compound & case & functional & mean distance between the strontium site and the 4 closest atoms [Å] \\
\hline
PbFCl-type SrFI & on the lattice of BaFI & DFT-PBEsol & 2.568 \\